DFT results

1. RhNi3Se8 (P-3m1), neutral Ni interstitial, 36-atom cell: r2SCAN+D3(BJ) largest shift of a host atom 0.120 Å
2. MgCd3STe3 (P3m1): N12-SX mean electron effective mass 0.15 electron masses
3. CoAl₂ (#123), neutral vacant aluminum site, 24-site supercell, μ_Al at the Al-rich limit: DFT-PBEsol formation energy 2.24 eV
4. MgCdS₂ (#156), neutral vacant magnesium site (site 1 of 3), 48 atoms per supercell: DFT (r2SCAN) net spin moment of the cell 2 μB, largest spin moment on one atom 0.467 μB
5. SnO₂(001) slab (#62), 16.9 Å thick: PBEsol+D3 (remark: doubtful: it includes the strain energy of another functional's geometry) surface energy 0.95 J/m²
6. Ni3Sn-type La₃Al(0001) slab (#194), 5.4 Å thick: r2SCAN+SOC surface energy 0.82 J/m²
7. AuAsTe, (010) thin film, thickness t ≈ 8 Å (ordered-cell indices), P substitution at the outermost As sites: DFT-PBEsol density of states within about 0.2 eV of the Fermi level 0.361 states/eV per atom
8. La₆Ag₂Zn(11-20) slab (#164), 10.9 Å thick: hybrid DFT (HSE06) (remark: doubtful: it includes the strain energy of another functional's geometry) surface energy 0.69 J/m²
9. TiV₃C₂AsP (#8): DFT (r2SCAN) formation energy -0.83 eV per atom
10. Zr₃Ta₂AlC₂ (#156), neutral vacant tantalum site (site 1 of 2), pure-element reservoirs, 32-atom supercell: vdW-DF-cx (remark: doubtful: it includes the strain energy of another functional's geometry) formation energy 3.70 eV
11. TaSn₄Se₁₀ (#164), chlorine replacing selenium (site 2 of 5), 1 of 30 replaced: r2SCAN+D3(BJ) lattice constant a 3.762 Å, lattice constant c 31.22 Å, mean distance from the doped site to its 3 nearest neighbours 2.778 Å, change in volume per atom 0.228 %
12. Sr3PdP4 (Immm), Ca substituting for Sr (8-fold site), 1 in 12: hybrid DFT (HSE06) (remark: doubtful: it includes the strain energy of another functional's geometry) substitution energy 0.23 eV
13. alpha-Mg₂C₃: HISS theoretical band gap 2.77 eV
14. PtPd3Cu3 (R-3), (0001) surface, 8.7 Å film: r2SCAN+D3(BJ) (remark: doubtful: it includes the strain energy of another functional's geometry) surface energy 2.10 J/m²
15. Mo₂C (#162), gold replacing molybdenum, 1 of 18 replaced: DFT (LDA) (remark: doubtful: it includes the strain energy of another functional's geometry) substitution energy 2.61 eV
16. Ga₄Al₂AsSb₅(100) slab (#5), 12.8 Å thick: DFT (LDA) (remark: doubtful: it includes the strain energy of another functional's geometry) surface energy 0.71 J/m²
17. RbKSc2S4 (P-6m2), neutral S vacancy (site 2 of 2), 32-atom cell: hybrid DFT (HSE06) (remark: doubtful: the result may owe much to the strain of another method's geometry) theoretical widest gap near the Fermi level 2.488 eV
18. Mn₂Ag₂AlS₆(010) slab (#12), 10.1 Å thick: DFT (LDA) density of states within about 0.2 eV of the Fermi level 0.419 states/eV per atom, spin polarisation near the Fermi level -17.65 %, largest spin moment on one atom 3.545 μB
19. Nb₇AlB₆ (#5), middle one of the dopant pairs: HSE12 (remark: doubtful: it includes the strain energy of another functional's geometry) interaction energy of the pair (negative for attraction) -0.642 eV
20. Sc₂ZrPd₃ (#123): hybrid DFT (HSE06) theoretical band gap 0.00 eV
21. SrZn₂Al₆ (#123): WC density of states within about 0.4 eV of the Fermi level 0.413 states/eV per atom
22. Hf₂Au₂In(100) slab (#136), 11.2 Å thick: PET-OMat-S (machine-learned potential) surface energy 1.56 J/m²
23. SrAl₂Te₄(101) slab (#125), 7.7 Å thick: DFT (r2SCAN) ionization potential 5.55 eV
24. RhPtAg (#129): MN15-L density of states within about 0.4 eV of the Fermi level 0.877 states/eV per atom
25. In₂HgTe₂ (#2): HSE12s density of states within about 0.4 eV of the Fermi level 0.315 states/eV per atom
26. VPt₂S₄Te₂ (#12), 2D sheet, 2-layer slab: rVV10 density of states within about 0.2 eV of the Fermi level 0.242 states/eV per atom, largest spin moment on one atom 1.193 μB
27. weberite-type Ag₂CoAlF₇: PBEsol+DMFT largest lasting moment of a d shell in the paramagnet 2.926 μB, largest instantaneous moment of a d shell 2.939 μB
28. Ag₂FeGeSe₄ (#31): TM largest spin moment on one atom 3.101 μB
29. MnHgTe₂ (#166): DFT-PBEsol net magnetic moment 0.78 μB per atom
30. MgCd2SSe2 (Cmc21), (100) surface, 12.6 Å film: r2SCAN+D4 (remark: doubtful: it includes the strain energy of another functional's geometry) surface energy 0.44 J/m²
31. Fr₂MoOCl₅ (#107), neutral vacant oxygen site, 36 atoms per supercell: DFT (r2SCAN) mean outward shift of the defect site's first shell of neighbours 0.448 Å, largest shift of a host atom 0.448 Å
32. chalcopyrite AgAlTe₂, tantalum replacing aluminum, 1 of 8 replaced: DFT (r2SCAN) substitution energy 2.41 eV